Computed values

When RP-structured Sr<sub>5</sub>Ti<sub>4</sub>O<sub>13</sub> ((001) film clamped to the lattice of SrMoO3, space group Cmc21, the ideal Ruddlesden-Popper cell's axes a ≤ b, single domain at 0 K and fixed strain) is calculated with r2SCAN+rVV10 with PBEsol's Born charges and ε∞ (remark: this method missed its lab check; the cell is polar, so this may be a frozen ferroelectric's response), the lowest principal static k-value is 36.0, the intermediate principal static dielectric constant is 73.2 and the largest eigenvalue of the static dielectric tensor is 130.
When perovskite-structured CaZrO<sub>3</sub> (film orientation (110), biaxial strain +2%, space group Pnma (No. 62), pseudocubic frame with a ≤ b, single domain, temperature 0 K, constant strain) is calculated with r2SCAN+rVV10 with PBEsol's Born charges and ε∞ (remark: not checked against measurements), the lowest principal static k-value is 29.0, the intermediate principal static dielectric constant is 29.9 and the largest eigenvalue of the static dielectric tensor is 79.5.
When Si-doped rutile TiO<sub>2</sub> (2 Si replacing Ti in 8 formula units) (one quasi-random Cm cell relaxed to zero stress and then held at fixed strain, undistorted rutile axes a ≤ b, single domain at 0 K) is calculated with DFT (LDA) (remark: the same calculation in r2SCAN+rVV10 missed its lab check; a very soft mode makes the permittivity uncertain along one axis; the cell is polar, so this may be a frozen ferroelectric's response; its symmetry isn't settled; undoped rutile TiO2 comes out much too soft), the lowest principal static k-value is 53.1, the intermediate principal static dielectric constant is 64.1 and the largest eigenvalue of the static dielectric tensor is 680.
We ran DFT-PBEsol on rutile TiO2 with 1 Al for Ti and 1 Ta for Ti in 8 formula units (lowest arrangement found, (110) film at 0% biaxial strain, space group Cm, the ideal rutile cell's axes a ≤ b, single domain at 0 K and fixed strain) (remark: the same calculation in r2SCAN+rVV10 missed its lab check; for one orientation of the dopants; the cell is polar, so this may be a frozen ferroelectric's response; undoped rutile TiO2 comes out much too soft) and found that its lowest principal static k-value is 100, its intermediate principal static dielectric constant is 105 and its largest eigenvalue of the static dielectric tensor is 151.
When perovskite-structured CdTiO<sub>3</sub> (stress-free, space group Pna21, pseudocubic axes a ≤ b ≤ c, single domain at 0 K and fixed strain) is calculated with r2SCAN+rVV10 with PBEsol's Born charges and ε∞ (remark: this method missed its lab check; the cell is polar, so this may be a frozen ferroelectric's response), the lowest principal static k-value is 112, the intermediate principal static dielectric constant is 162 and the largest eigenvalue of the static dielectric tensor is 226.
We ran r2SCAN+rVV10 with PBEsol's Born charges and ε∞ on a periodic (111) heterostructure of alternating SrTiO<sub>3</sub> and CaTiO<sub>3</sub> perovskite layers (1 and 3 cation planes in turn, stress-free, space group P21, pseudocubic axes a ≤ b ≤ c, single domain at 0 K and fixed strain) (remark: this method missed its lab check; functionals disagree on how polar it is; the cell is polar, so this may be a frozen ferroelectric's response; omits the quantum motion that keeps real SrTiO3 non-polar) and found that its lowest principal static k-value is 224, its intermediate principal static dielectric constant is 357 and its largest eigenvalue of the static dielectric tensor is 406.
We ran r2SCAN+rVV10 with PBEsol's Born charges and ε∞ on perovskite CaTiO<sub>3</sub> with 3 Ca replaced by La and 3 Ti by Al in a supercell of 8 formula units (one SQS supercell relaxed to zero stress, P1 symmetry, a<sub>pc</sub> ≤ b<sub>pc</sub> ≤ c<sub>pc</sub>, monodomain, fixed-strain response at T = 0 K) (remark: this method missed its lab check; the perovskite cell's tilts and polarity may come from its cation order; the cell is polar, so this may be a frozen ferroelectric's response; r2SCAN+rVV10 overestimates undoped CaTiO3's permittivity) and found that its lowest principal static k-value is 42.3, its intermediate principal static dielectric constant is 67.4 and its largest eigenvalue of the static dielectric tensor is 81.6.
We ran r2SCAN+rVV10 with PBEsol's Born charges and ε∞ on a superlattice of alternating rutile TiO<sub>2</sub> and ZrO<sub>2</sub> layers in the (100) orientation (1 and 3 cation planes in turn, stress-free, space group P2, the ideal rutile cell's axes, single domain at 0 K and fixed strain) (remark: this method missed its lab check; the cell is polar, so this may be a frozen ferroelectric's response; undoped rutile TiO2 comes out much too soft) and found that its lowest principal static k-value is 30.5, its intermediate principal static dielectric constant is 35.8 and its largest eigenvalue of the static dielectric tensor is 38.5.
We ran DFT (LDA) on TiO<sub>2</sub>:La,F (rutile, 2 La_Ti + 2 F_O in 8 f.u.) (most stable of the configurations considered, sp. gr. P1, a ≤ b (ideal rutile axes), single domain at 0 K, cell fixed at its stress-free shape and volume) (remark: the same calculation in r2SCAN+rVV10 missed its lab check; the rutile cell is partly reconstructed; undoped rutile TiO2 comes out much too soft) and found that its lowest principal static k-value is 12.9, its intermediate principal static dielectric constant is 37.3 and its largest eigenvalue of the static dielectric tensor is 39.7.
We ran DFT (LDA) on rutile TiO2 with 2 Al for Ti and 1 O vacancy in 8 formula units (lowest arrangement found, (001) film at -2% biaxial strain, space group Cm, the ideal rutile cell's axes a ≤ b, single domain at 0 K and fixed strain) (remark: the same calculation in r2SCAN+rVV10 missed its lab check; undoped rutile TiO2 comes out much too soft) and found that its lowest principal static k-value is 28.1, its intermediate principal static dielectric constant is 40.7 and its largest eigenvalue of the static dielectric tensor is 63.2.
When perovskite-structured CaTiO<sub>3</sub> (SG Pnma, relaxed to σ<sub>ij</sub> = 0, pseudocubic a ≤ b ≤ c, one domain, 0 K, fixed strain) is calculated with r2SCAN+rVV10 with PBEsol's Born charges and ε∞ (remark: this method missed its lab check; a very soft mode makes the permittivity uncertain along one axis; functionals disagree over twofold along one direction; the soft mode is very sensitive to the pseudopotentials; r2SCAN+rVV10 overestimates undoped CaTiO3's permittivity), the lowest principal static k-value is 287, the intermediate principal static dielectric constant is 481 and the largest eigenvalue of the static dielectric tensor is 710.
When rutile TiO2 with 1 Mg for Ti and 1 interstitial Mg in 8 formula units (lowest arrangement found, stress-free, space group P1, the ideal rutile cell's axes a ≤ b, single domain at 0 K and fixed strain) is calculated with DFT (LDA) (remark: the same calculation in r2SCAN+rVV10 missed its lab check; undoped rutile TiO2 comes out much too soft), the lowest principal static k-value is 12.8, the intermediate principal static dielectric constant is 40.6 and the largest eigenvalue of the static dielectric tensor is 52.1.
We ran r2SCAN+rVV10 with PBEsol's Born charges and ε∞ on anatase TiO2 with 1 Sr for Ti and 2 Ta for Ti in 8 formula units (lowest arrangement found, stress-free, space group P1, the ideal anatase cell's axes a ≤ b, single domain at 0 K and fixed strain) (remark: this method missed its lab check; the cell is polar, so this may be a frozen ferroelectric's response) and found that its lowest principal static k-value is 22.8, its intermediate principal static dielectric constant is 32.6 and its largest eigenvalue of the static dielectric tensor is 59.1.
When TiO<sub>2</sub>:Sc,Cl (rutile, 2 Sc_Ti + 2 Cl_O in 8 f.u.) (lowest arrangement found, stress-free, space group Imma, the ideal rutile cell's axes a ≤ b, single domain at 0 K and fixed strain) is calculated with DFT (LDA) (remark: the same calculation in r2SCAN+rVV10 missed its lab check; functionals disagree over twofold along one direction; undoped rutile TiO2 comes out much too soft), the lowest principal static k-value is 45.1, the intermediate principal static dielectric constant is 45.8 and the largest eigenvalue of the static dielectric tensor is 141.
When perovskite SrTiO3 with 3 Y for Sr and 3 Al for Ti in 8 formula units (one quasi-random cell, stress-free, space group P1, pseudocubic axes a ≤ b ≤ c, single domain at 0 K and fixed strain) is calculated with DFT (LDA) (remark: the same calculation in r2SCAN+rVV10 missed its lab check; the cell is polar, so this may be a frozen ferroelectric's response; omits the quantum motion that keeps real SrTiO3 non-polar), the lowest principal static k-value is 38.8, the intermediate principal static dielectric constant is 68.2 and the largest eigenvalue of the static dielectric tensor is 83.7.
When Ga-doped rutile TiO<sub>2</sub> with 2 Ga replacing Ti and 1 O vacancy per 8 formula units (single-domain epitaxial (001) film at 0 K, biaxial strain of 0%, fixed cell, most stable of the arrangements tested, Cm phase, ideal rutile frame with a ≤ b) is calculated with DFT (LDA) (remark: the same calculation in r2SCAN+rVV10 missed its lab check; functionals disagree on whether it's polar; undoped rutile TiO2 comes out much too soft), the lowest principal static k-value is 50.8, the intermediate principal static dielectric constant is 81.7 and the largest eigenvalue of the static dielectric tensor is 177.